First-principles data

1. Ta2Nb2Mo3 (R-3m, rhombohedral): r2SCAN states at the Fermi level 0.80 per eV per atom
2. La13Al2 (P-1, triclinic): r2SCAN states at the Fermi level 1.11 per eV per atom
3. CaNi4P2 (R-3m, rhombohedral): r2SCAN states at the Fermi level 0.57 per eV per atom
4. Y4GeSi3 (Pmm2, orthorhombic): r2SCAN states at the Fermi level 0.46 per eV per atom
5. Hf8Pd3Ag (P4/mmm, tetragonal): r2SCAN states at the Fermi level 0.54 per eV per atom
6. Pt3AuSn6 (R-3m, rhombohedral): r2SCAN states at the Fermi level 0.30 per eV per atom
7. Ni3Pd2Pt3 (C2/m, monoclinic): r2SCAN states at the Fermi level 0.75 per eV per atom
8. Zn2In3 (P63/mmc, hexagonal): r2SCAN states at the Fermi level 0.32 per eV per atom
9. Ca2CuZn3Al4 (P-4m2, tetragonal): r2SCAN states at the Fermi level 0.35 per eV per atom
10. Zr2Zn3Ga3 (Pmmm): r2SCAN states at the Fermi level 0.25 per eV per atom
11. InWO2 (C2/m, monoclinic): r2SCAN+U states at the Fermi level 0.18 per eV per atom
12. Fe2Pd3Cu3 (Immm): r2SCAN states at the Fermi level 0.51 per eV per atom
13. HoPt (Pnma, orthorhombic): r2SCAN states at the Fermi level 0.52 per eV per atom
14. Hf2NbRu3 (P4/mmm, tetragonal): r2SCAN states at the Fermi level 0.57 per eV per atom
15. PbY2O2 (I4/mmm, tetragonal): r2SCAN states at the Fermi level 0.24 per eV per atom
16. La6P2Te3Se (C2/m, monoclinic): r2SCAN+rVV10 states at the Fermi level 0.39 per eV per atom
17. La2Zn3Al (Imm2, orthorhombic): r2SCAN states at the Fermi level 0.82 per eV per atom
18. Ca2MnRhO6 (C2/m): r2SCAN+U states at the Fermi level 0.37 per eV per atom
19. Ca2Ni4SiP3 (P4mm, tetragonal): r2SCAN states at the Fermi level 0.51 per eV per atom
20. Rh3As2 (P21/m): r2SCAN states at the Fermi level 0.40 per eV per atom
21. Nb3GeC (Cmcm, orthorhombic): r2SCAN states at the Fermi level 0.45 per eV per atom
22. SrMgInGe2 (I-4m2, tetragonal): r2SCAN states at the Fermi level 0.31 per eV per atom
23. La2Fe3Al9 (C2/c): r2SCAN states at the Fermi level 0.48 per eV per atom
24. Mn3Ni12Cu (P4/mmm, tetragonal): r2SCAN states at the Fermi level 0.63 per eV per atom
25. Cs2MgU3O12 (R-3m, rhombohedral): r2SCAN states at the Fermi level 0.55 per eV per atom
26. BaRh2AsP (I4mm, tetragonal): r2SCAN states at the Fermi level 0.67 per eV per atom
27. Nb5Ga4 (P63/mcm, hexagonal): r2SCAN states at the Fermi level 0.37 per eV per atom
28. Ba3AgGa2 (Cmmm, orthorhombic): r2SCAN states at the Fermi level 0.49 per eV per atom
29. Zr5Sb4 (P63/mcm, hexagonal): r2SCAN states at the Fermi level 0.70 per eV per atom
30. Sr2Ca6RhAg (Fm-3m): r2SCAN states at the Fermi level 0.53 per eV per atom
31. SrCuZn2Al (Imm2, orthorhombic): r2SCAN states at the Fermi level 0.51 per eV per atom
32. CuAu4Zn2Sn (R-3m, rhombohedral): r2SCAN states at the Fermi level 0.29 per eV per atom